## V3FeAs4 (#6)
r²SCAN results
stiffness coefficient c44: 61.2 GPa
stiffness coefficient c55: 109 GPa
stiffness coefficient c66: 111 GPa
stiffness coefficient c15: 2.3 GPa
stiffness coefficient c25: -1.5 GPa
stiffness coefficient c35: 6.4 GPa

## Ti2N (#164)
r²SCAN results
average QTAIM atomic volume of Ti: 12.8 Å^3
average QTAIM atomic volume of N: 11.3 Å^3

## K2TiOSe2 (#12)
r2SCAN+rVV10 results
rate of change of the band gap with pressure: -199 meV/GPa
calculated band gap volume deformation potential: 2.60 eV
calculated derivative of the smallest direct gap with respect to ln V: 2.51 eV
bulk modulus under hydrostatic loading: 13.1 GPa

## Ag8Ga6Sn (#148)
r²SCAN results
unscreened free-carrier plasma energy ħω_p: 6.00 eV
lowest of the three principal unscreened plasma energies: 5.92 eV
lowest plasmon excitation energy: 10.36 eV
localised surface plasmon Q factor (−ε1/ε2) for 633 nm light: 1.3
opaque-surface solar absorptance α_sol: 19 %
daylight transmittance of a 10 nm film: 19 %

## Ba2GaAsP (#59)
r2SCAN+rVV10 results
spectral width of the hyperbolic regime: 0.95 eV
mean imaginary part of the interband dielectric function from 800 to 2500 nm: 2.8

## Sr3GeS4 (Pmn21)
r2SCAN+rVV10 results
E_form: -1.91 eV per atom

## YInBi2 (P4/mmm)
r2SCAN+rVV10 results
real permittivity ε′ at 633 nm: -12
imaginary permittivity ε″ at 633 nm: 16

## ScBr3 (R-3)
r2SCAN+rVV10 results
stiffness coefficient c11: 42.3 GPa
stiffness coefficient c12: 13.9 GPa
stiffness coefficient c13: 4.4 GPa
stiffness coefficient c33: 24.4 GPa
stiffness coefficient c44: 5.9 GPa
stiffness coefficient c14: 0.1 GPa

## Ca7Sb3O2 (#139)
r²SCAN results
plasma frequency ωp: 1.96 eV
rms electron group velocity at EF: 3.40 ×10⁵ m/s
ρ0λ product: 46.4 ×10⁻¹⁶ Ω m²
minimum plasma frequency: 0.85 eV
maximum plasma frequency: 2.33 eV
ρλ along the most favorable axis: 33.7 ×10⁻¹⁶ Ω m²

## ordered CaPd2Sb1.5As0.5 (#115)
r²SCAN results
unscreened free-carrier plasma energy ħω_p: 4.15 eV
lowest of the three principal unscreened plasma energies: 3.37 eV
lowest plasmon excitation energy: 2.49 eV
width of the transparency window above the plasmon: 0.00 eV
localised surface plasmon Q factor (−ε1/ε2) for 633 nm light: 0.99
opaque-surface solar absorptance α_sol: 38 %

## SrMg8Rh4 (#139)
r²SCAN results
plasma frequency ωp: 4.36 eV
rms electron group velocity at EF: 5.55 ×10⁵ m/s
ρ0λ product: 15.6 ×10⁻¹⁶ Ω m²
minimum plasma frequency: 3.42 eV
maximum plasma frequency: 4.76 eV
ρλ along the most favorable axis: 13.3 ×10⁻¹⁶ Ω m²

## Rb3Ag2CeBr9 (#12)
r2SCAN+rVV10 results
E_form: -1.51 eV per atom

## HfPd6Te (#123)
r²SCAN results
σ_abs/V for a small spherical nanoparticle in water at λ = 400–700 nm: 12 μm²/μm³
σ_abs/V for a small spherical nanoparticle in water at λ = 700–1350 nm: 6.3 μm²/μm³

## MgMn3CrO8 (#8)
HSE06 results
calculated minimum direct energy gap: 2.65 eV

## UMn2Al10 (#63)
r²SCAN results
DOS at the Fermi level: 0.48 per eV per atom

## NaSn(CO3)(PO4) (#11)
r²SCAN results
conduction-band effective mass: 0.70 m_0